ordered Hf<sub>0.8</sub>Zr<sub>0.2</sub>O<sub>2</sub> [C2/m, no. 12], at a pressure of 5 GPa by PBEsol => lattice constant a 11.72 Å, lattice constant b 3.535 Å, lattice constant c 8.660 Å, density 10.26 g/cm³, mean distance to the nearest neighbour 2.157 Å, shortest distance from Hf to its first shell of neighbours 2.152 Å